Pd$_{4}$CuAgSn$_{2}$ (space group P4/nmm, tetragonal), external pressure of 4 GPa
functional: DFT (r2SCAN)
relative volume change: -2.456 %

Mo$_{2}$RuCo$_{3}$ (space group R-3m, rhombohedral)
functional: PET-OMat-S (machine-learned potential)
bulk modulus: 233 GPa

K4Zn4As2BiSb (space group I4mm)
functional: DFT (PBEsol)
volume: 26.3 Å³ per atom

PbZn$_{5}$Te$_{6}$ (space group P3m1, trigonal)
functional: DFT (PBEsol)
CBM effective mass: 0.60 m_e

KTlCa2Br6 (space group R3), on the lattice of KTlPb2Br6
functional: hybrid DFT (HSE06)
calculated band gap: 5.24 eV

NiCu$_{2}$ (space group P-3m1, trigonal)
functional: DFT (r2SCAN)
volume: 11.1 Å³ per atom

FeSn$_{4}$ (space group P4/mcc, tetragonal)
functional: MS1
calculated band gap: 0.00 eV

ZrS$_{3}$ (space group Cmcm, orthorhombic), uniaxial [001] strain of +1%
functional: r2SCAN+D3(BJ)
volume: 21.3 Å³ per atom